First-principles data

## bixbyite indium(III) oxide (Ia-3, cubic), yttrium substituting for indium (Y_In), C2 site of the In sublattice, net charge +2, 1x10^20 defects per cm^3, ignoring scattering by free electrons and holes
r²SCAN + T-matrix and Boltzmann transport results
remark: this method missed its lab check on dopants that give free carriers; the defect's scattering is probably a little low
mean phonon relaxation rate due to defect scattering at 0.5 THz: 0.10 ns⁻¹
mean phonon relaxation rate due to defect scattering at 1 THz: 1.6 ns⁻¹
mean phonon relaxation rate due to defect scattering at 1.5 THz: 8.3 ns⁻¹
mean phonon relaxation rate due to defect scattering at 2 THz: 29 ns⁻¹
mean phonon relaxation rate due to defect scattering at 3 THz: 69 ns⁻¹
mean phonon relaxation rate due to defect scattering at 4 THz: 71 ns⁻¹